DFT results

When the (11-1) In2Ag2TeSe3 surface (space group C2) is calculated with r2SCAN+rVV10, the surface energy per unit area is 0.43 J/m^2. We ran r2SCAN+rVV10 on the (2-1-16) SnCdI6 surface (space group R3) and found that its surface energy per unit area is 0.22 J/m^2. When the (001) Sc3P2S surface (space group Immm) is calculated with DFT-r2SCAN, the surface energy per unit area is 0.78 J/m^2. We ran DFT-r2SCAN on the (100) surface of Cd2TiSnO6 (space group P21/c) and found that its surface energy per unit area is 1.19 J/m^2. We ran r2SCAN+D4 on the (01-12) 1T-GeTe2 surface and found that its surface energy per unit area is 0.09 J/m^2. When the (111) surface of Mg4SiAs (space group Cmmm) is calculated with DFT-r2SCAN (remark: perhaps lowered by a distortion), the surface energy per unit area is 0.43 J/m^2. When the (110) Sn3Zn6P8 surface (space group P-4m2) is calculated with DFT-r2SCAN, the surface energy per unit area is 0.76 J/m^2. We ran DFT-r2SCAN on the (10-17) Sn3CuPt3Hf3CaSb surface (space group R3m) (remark: may be polar) and found that its surface energy per unit area is 1.57 J/m^2. We ran r2SCAN+rVV10 on the (110) surface of Ga5P3Se3 (space group Pmc21) and found that its surface energy per unit area is 0.68 J/m^2. When the (10-10) Sn2BaS2 surface (space group P-3m1) is calculated with r2SCAN+rVV10 (remark: perhaps lowered by a distortion), the surface energy per unit area is 0.54 J/m^2. We ran DFT-r2SCAN on the (013) Zr6ON2 surface (space group Pnnm) and found that its surface energy per unit area is 2.45 J/m^2. When the (112) ReW surface (space group P4/nmm) is calculated with DFT-r2SCAN, the surface energy per unit area is 3.42 J/m^2.